DFT results

Calculations on tetragonal NaTbO2 (space group I41/amd, #141) with SevenNet-l3i5 (machine-learned potential) yield a mean atomic volume of 14.2 A^3/atom.